First-principles data

Task: estimate the SOGGA result for Cd4HgSSe4 [R3m] (+0.8% biaxial strain in the (0001) plane) (remark: doubtful: the gap is so narrow that the bands may be crossed or inverted).
Answer: calculated band-gap energy 0.07 eV

Task: estimate the HSE06+D3 result for ScSCl [Pmmn].
Answer: calculated band-gap energy 3.16 eV